Simulation summary

At the r2SCAN+rVV10 level, Hf3 O18 Ti3 Y4 (space group Cm) (remark: doubtful) shows a directionally averaged hole effective mass (harmonic mean) of 1.418 m_0. At the r2SCAN+rVV10 level, SrGe2I6 (space group C2/m) (+2% biaxial strain in the (001) plane) (remark: doubtful: two programs disagree under rev-vdW-DF2) shows a directionally averaged hole effective mass (harmonic mean) of 0.886 m_0. At the r2SCAN+D3(BJ) level, Cu3 Lu3 S5 Se1 (space group P31m) shows a directionally averaged hole effective mass (harmonic mean) of 0.650 m_0. At the N12 level, Ca2 Mo1 N4 Sr1 (space group Pmn2_1) (remark: doubtful) shows a directionally averaged hole effective mass (harmonic mean) of 1.774 m_0. According to r²SCAN, KNaSrCaCl6 (space group R3) (remark: doubtful) has a directionally averaged hole effective mass (harmonic mean) of 1.661 m_0. At the r2SCAN+D3(BJ) level, Cs2 H5 In1 (space group P4/mmm) shows a directionally averaged hole effective mass (harmonic mean) of 0.818 m_0. According to r2SCAN+D3(BJ), COSe (space group R3m) (on the lattice of COS) has a directionally averaged hole effective mass (harmonic mean) of 2.021 m_0, an isotropic shear modulus μ (Hill approximation) of 6.85 GPa, a Hill-averaged Young's modulus of 17.52 GPa, a C11 of 19.05 GPa and a C12 of 8.17 GPa. At the N12 level, Al4 As3 Ga2 P3 (space group Cm) shows a directionally averaged hole effective mass (harmonic mean) of 0.247 m_0. According to PBEsol, monoclinic ferric niobate (space group P2/c) (biaxial ε_∥ = +2%, (001) plane) (remark: doubtful: the gap is so narrow that the bands may be inverted) has a directionally averaged hole effective mass (harmonic mean) of 1.048 m_0. At the r2SCAN+D3(BJ) level, C23H12F3NO6S4 (space group P-1) (at 2 gigapascals) shows a directionally averaged hole effective mass (harmonic mean) of 3.970 m_0. At the rVV10 level, CO2 (carbon dioxide) (space group P4_2/mnm) (remark: doubtful) shows a directionally averaged hole effective mass (harmonic mean) of 3.227 m_0. At the r2SCAN+rVV10 level, As2 Br1 Ca4 I1 (space group R-3m) shows a directionally averaged hole effective mass (harmonic mean) of 0.625 m_0. According to WC, SrMgO4 (space group C2) (+0.5% biaxial strain in the (100) plane) has a directionally averaged hole effective mass (harmonic mean) of 1.838 m_0. According to PBEsol+U, I1 Li1 Ni1 O6 (space group P312) has a directionally averaged hole effective mass (harmonic mean) of 2.501 m_0, an isotropic shear modulus μ (Hill approximation) of 35.13 GPa, a Hill-averaged Young's modulus of 90.96 GPa, a C11 of 243.1 GPa and a C12 of 85.64 GPa. At the vdW-DF2 level, Br1 Cs2 F3 Pd1 (space group Amm2) (remark: doubtful: it relaxed to a cell whose proportions differ from the given one's by over 8%) shows a directionally averaged hole effective mass (harmonic mean) of 3.171 m_0. At the r²SCAN level, Ag2 Ge1 Hg1 S1 Se3 (space group Cm) (remark: doubtful: the gap is so narrow that the bands may be inverted) shows a directionally averaged hole effective mass (harmonic mean) of 0.199 m_0. At the r2SCAN+D3(BJ) level, S8 Ti1 W2 (space group P-3m1) shows a directionally averaged hole effective mass (harmonic mean) of 0.749 m_0. At the r2SCAN+D4 level, demicheleite-(I) (BiSI) (space group Pnma) shows a directionally averaged hole effective mass (harmonic mean) of 1.070 m_0. According to r²SCAN, Hf1 In2 Mg1 O6 (space group R-3) has a directionally averaged hole effective mass (harmonic mean) of 1.649 m_0. According to PBEsol, Cs2HfBr5I (space group I4mm) (+2% biaxial strain in the (110) plane, other dimensions held) has a directionally averaged hole effective mass (harmonic mean) of 0.898 m_0, an energy difference ΔE with respect to the unstrained lattice of 1.764 meV per atom and an average in-plane stress (tensile positive) of 0.411 GPa. According to LDA, C10H8As3O6V (space group C2) (remark: doubtful) has a directionally averaged hole effective mass (harmonic mean) of 3.721 m_0. According to rev-vdW-DF2, Ge1 I4 Li2 (space group I4/mmm) has a directionally averaged hole effective mass (harmonic mean) of 0.798 m_0. According to LDA, Cl1 I1 Sr1 (space group C2/m) (keeping the CaClI lattice) has a directionally averaged hole effective mass (harmonic mean) of 0.943 m_0. According to LAK, Ba2 S6 Sn1 Te1 (space group Pmn2_1) has a directionally averaged hole effective mass (harmonic mean) of 0.953 m_0.